Computed values

corundum (aluminum oxide), Si-H pair (Si_Al–H_i), charge -1, spin 1/2, about C3 symmetry, nucleus: Al with 6 O at 1.84 to 1.98 Å, 3.2 Å from the atom with the most spin, mean of 3 alike / r²SCAN on HSE06 geometries (remark: the sign means little, as η is near 1) / ²⁷Al quadrupolar coupling constant 1.90 MHz
wurtzite aluminum nitride (#186), C-H pair (C_N–H_i), charge +1, spin 1/2, about Cs symmetry, nucleus: Al with 3 N at 1.87 to 1.88 Å and 1 C at 2.00 Å, 2.0 Å from the atom with the most spin / r²SCAN on HSE06 geometries / ²⁷Al quadrupolar coupling constant 7.04 MHz / Voronoi spin population of the atom -0.005 electrons
diamond cubic silicon (#227), Al-Zn pair (Al_Si–Zn_Si), charge 0, spin 1/2, about Cs symmetry, nucleus: Al with 3 Si at 2.40 to 2.41 Å and 1 Zn at 2.88 Å, part of the defect, 4.02 Å from the atom with the most spin / r²SCAN on HSE06 geometries (remark: the cell is far too small for this state) / ²⁷Al quadrupolar coupling constant 26.3 MHz / Voronoi spin population of the atom 0.011 electrons
α-quartz silica (#154), Al-H pair (Al_Si–H_i), charge +1, spin 1/2, about C1 symmetry, nucleus: Al with 4 O at 1.66 to 1.83 Å, part of the defect, 1.76 Å from the atom with the most spin / r²SCAN on HSE06 geometries (remark: HSE06, which gave the structure, may spread the hole too far) / ²⁷Al quadrupolar coupling constant -14.0 MHz / Voronoi spin population of the atom -0.011 electrons
hafnium silicate (#141), Al dopant on a Si site, charge 0, spin 1/2, about Cs symmetry, nucleus: Al with 4 O at 1.70 to 1.82 Å, part of the defect, 1.82 Å from the atom with the most spin / DD-PBE0 on HSE06 geometries (remark: a lower, rearranged state exists; the sign means little, as η is near 1) / ²⁷Al quadrupolar coupling constant 14.1 MHz